First-principles data

Within r²SCAN+rVV10, Ba2NdN2 (space group P-3m1) is found to have a mean atomic volume of 26 A^3/atom.
Within r²SCAN+rVV10, NbNiPt2 (space group I4/mmm) is found to have a mean atomic volume of 14 A^3/atom.